Calculated properties

AMSET in r2SCAN with spin-orbit coupling run on Bi2OS2 in P4/nmm, tetragonal, temperature: 300, carriers: electrons, doping: 19 finished: n-type Seebeck coefficient S (10¹⁹ cm⁻³, 300 K, AMSET) = -250 μV K⁻¹
AMSET without the carriers' screening of phonons (r2SCAN's bands fitted to HSE06's, with spin-orbit coupling) run on chalcopyrite GaCuSe2, temperature: 300, bands: hse06, carriers: electrons, doping: 19 finished: n-type Seebeck coefficient S (10¹⁹ cm⁻³, 300 K, AMSET) = -86 μV K⁻¹, (S²σ)_max (n-type, T = 300 K, AMSET) = 6.0 μW/(cm K²), maximum n-type power factor along the best axis at 300 K (AMSET) = 6.0 μW/(cm K²), thermoelectric power factor (PF) anisotropy ratio, best/worst axis, with electron doping optimised for the best axis (AMSET, T = 300 K) = 1.0, maximum n-type thermoelectric figure of merit at 300 K for an assumed κL = 0.16
AMSET without the carriers' screening of phonons (r2SCAN's bands fitted to HSE06's, without spin-orbit coupling) run on OsSbTe in P2_1/c, monoclinic, temperature: 300, bands: hse06, carriers: electrons, doping: 19 finished: n-type Seebeck coefficient S (10¹⁹ cm⁻³, 300 K, AMSET) = -356 μV K⁻¹, (S²σ)_max (n-type, T = 300 K, AMSET) = 8.4 μW/(cm K²), maximum n-type power factor along the best axis at 300 K (AMSET) = 13.2 μW/(cm K²), thermoelectric power factor (PF) anisotropy ratio, best/worst axis, with electron doping optimised for the best axis (AMSET, T = 300 K) = 3.0, maximum n-type thermoelectric figure of merit at 300 K for an assumed κL = 0.19
AMSET without the carriers' screening of phonons (r2SCAN's bands fitted to HSE06's, with spin-orbit coupling) run on Sn2ZnBeAs4 in I-4, tetragonal, temperature: 300, bands: hse06, carriers: electrons, doping: 19 finished: n-type Seebeck coefficient S (10¹⁹ cm⁻³, 300 K, AMSET) = -151 μV K⁻¹, (S²σ)_max (n-type, T = 300 K, AMSET) = 19.7 μW/(cm K²), maximum n-type power factor along the best axis at 300 K (AMSET) = 23.7 μW/(cm K²), thermoelectric power factor (PF) anisotropy ratio, best/worst axis, with electron doping optimised for the best axis (AMSET, T = 300 K) = 2.0, maximum n-type thermoelectric figure of merit at 300 K for an assumed κL = 0.40
AMSET without the carriers' screening of phonons (r2SCAN's bands fitted to HSE06's, with spin-orbit coupling) run on Nb2S9 in P-1, triclinic finished: n-type Seebeck coefficient S (10¹⁹ cm⁻³, 300 K, AMSET) = -449 μV K⁻¹, 1/τ_POP (electrons, pure crystal, 300 K) = 49.3 per ps, POP share of the total electron scattering rate at 300 K (pure crystal) = 83 %, AMSET n-type conductivity at 300 K for n = 10¹⁹ cm⁻³ = 10 S/cm